## a-In-Ga-O (cation ratio In:Ga = 1:1), In atom (neighbours O at 2.03, 2.04, 2.06 and 2.11 Å; nearest metal In at 3.24 Å; 2.44 Å from the defect) at an O vacancy (charge +2; the missing O was bonded to 1 In and 2 Ga; nearest metals In at 2.4 Å, Ga at 2.9 Å, In at 3.3 Å, Ga at 3.4 Å and Ga at 3.5 Å)
r2SCAN ΔSCF results
remark: not checked against measurements; a learned potential made the glass; includes a lasting rearrangement of the glass; without the cell's charged background, about 0.2 eV higher per unit of positive charge
core-electron binding energy shift ΔCEBE of In 3d from the In mean in the defect-free film: 0.28 eV

## amorphous InGaZnO_x (In/Ga/Zn molar ratio 3/1/1), In atom (with a share of the trapped electrons; neighbours O at 2.09, 2.15 and 2.17 Å; nearest metal Zn at 2.60 Å; 4.52 Å from the defect) at interstitial H (charge -1; as a hydroxyl; nearest metals Zn at 2.4 Å, In at 2.6 Å, Ga at 2.6 Å, In at 2.7 Å and In at 2.9 Å)
r2SCAN ΔSCF results
remark: not checked against measurements; a learned potential made the glass; metals trap two of the electrons, and in HSE06 such forms are almost never as stable as charge +1; includes a lasting rearrangement of the glass; without the cell's charged background, about 0.2 eV higher per unit of positive charge
core-electron binding energy shift ΔCEBE of In 3d from the In mean in the defect-free film: -0.28 eV